First-principles data

Neutral Pt_Cu (site 1 of 3) in Cu3Pd4Pt (Pmma) (cell size N_atoms = 32) was studied in HSE06, where its DOS near EF (about ±0.4 eV) equals 0.515 states/eV per atom.
Within HSE06, MnLaNP (P4/nmm) is found to have a DOS near EF (about ±0.4 eV) of 0.116 states/eV per atom, a spin polarization ratio near the Fermi energy of -4.69 % and a largest local magnetic moment (spin contribution) of 2.261 μB.
Within optB88-vdW, neutral Mg_Sn in SnAg3Mg4 (R-3m) (cell size N_atoms = 32) is found to have a DOS near EF (about ±0.4 eV) of 0.292 states/eV per atom.
Within HSE06, Al2Pd2Ti3 (R-3m) is found to have a DOS near EF (about ±0.4 eV) of 0.296 states/eV per atom, a spin polarization ratio near the Fermi energy of 25.13 % and a largest local magnetic moment (spin contribution) of 1.334 μB.
Ga_Si in alpha-iron disilicide (1/16 substitution) was studied in PBEsol, where its DOS near EF (about ±0.4 eV) equals 0.353 states/eV per atom.
Within LDA, Ni3Si4 (R-3m) is found to have a DOS near EF (about ±0.4 eV) of 0.315 states/eV per atom.
Neutral C_i in PdY4S2 (Cmcm) (cell size N_atoms = 28) was studied in r2SCAN+SOC, where its DOS near EF (about ±0.4 eV) equals 0.568 states/eV per atom.
Within HSE06+D3(BJ), Zr3Se2Te4 (P-3m1) is found to have a DOS near EF (about ±0.4 eV) of 0.202 states/eV per atom.
VWS3Se (P3m1) was studied in vdW-DF-cx, where its DOS near EF (about ±0.4 eV) equals 0.316 states/eV per atom, its spin polarization ratio near the Fermi energy equals -14.79 % and its largest local magnetic moment (spin contribution) equals 0.713 μB.
Mg_Al in L21 AlRu2Nb (1/8 substitution) was studied in LDA, where its DOS near EF (about ±0.4 eV) equals 0.284 states/eV per atom.
Within WC, Zn_Al in AlCuCr (P4/nmm) (1/8 substitution) is found to have a DOS near EF (about ±0.4 eV) of 0.467 states/eV per atom.
Within OFR2, CSn3 (Pmmn) is found to have a DOS near EF (about ±0.4 eV) of 0.364 states/eV per atom.
Neutral F_i in ZnK3F6 (I4/m) (cell size N_atoms = 30) was studied in vdW-DF3-opt1, where its DOS near EF (about ±0.4 eV) equals 0.520 states/eV per atom.
Within HSE06, MgHfPd2 (P63/mmc) is found to have a DOS near EF (about ±0.4 eV) of 0.492 states/eV per atom.
Within PBEsol, AlHf3P (Cmcm) is found to have a DOS near EF (about ±0.4 eV) of 0.628 states/eV per atom.
Within r2SCAN, Cr substituting for Ta in Ta2N (P-31m) (1 in 18) is found to have a DOS near EF (about ±0.4 eV) of 0.372 states/eV per atom, a spin polarization ratio near the Fermi energy of 15.29 %, a net magnetic moment of the simulation cell (spin only) of 2.2 μB and a largest local magnetic moment (spin contribution) of 2.245 μB.